First-principles data

Mo3 Ti4 in Cm, no. 8 by PET-MAD-S 1.6 (machine-learned potential) => energy of formation -0.12 eV/atom
ScPdNiGa in F-43m by RPA@r2SCAN => energy of formation -0.72 eV/atom
Al2 Cu1 Ir1 in Cmme, no. 67 by HSE06 => energy of formation -0.80 eV/atom
CoSbS3 in C2/m by LDA (remark: doubtful: it includes the strain energy of another functional's geometry) => energy of formation -0.38 eV/atom
Cr2Ru3Sn in P4/mmm by r²SCAN (remark: doubtful: it includes the strain energy of another functional's geometry) => energy of formation 0.16 eV/atom
Nb1 Re3 S2 Se6 in P-6m2, no. 187 by rev-vdW-DF2 => energy of formation -0.35 eV/atom
Cu4 Nb1 Pt1 in F-43m, no. 216 by BLYP (remark: doubtful: it includes the strain energy of another functional's geometry) => energy of formation -0.07 eV/atom
VCuIn2 in P4/mmm by RPA@r2SCAN (remark: doubtful: it includes the strain energy of another functional's geometry) => energy of formation 0.08 eV/atom
antimony(III) telluride in R-3c, no. 167 by LDA (remark: doubtful: it includes the strain energy of another functional's geometry) => energy of formation 0.03 eV/atom; vs experimental value: Sb2Te3 (R-3m): formation enthalpy = -13.9 kcal/mol (298 K, EMF)
Cs2 F6 Ir1 Rb1 in I4/m, no. 87 by optB88-vdW (remark: doubtful: it includes the strain energy of another functional's geometry) => energy of formation -2.70 eV/atom
C3 Si1 Ta3 Zr1 in R3m, no. 160 by PBEsol => energy of formation -0.65 eV/atom
C3 Si4 Sn3 in R3m, no. 160 by PBEsol => energy of formation 0.59 eV/atom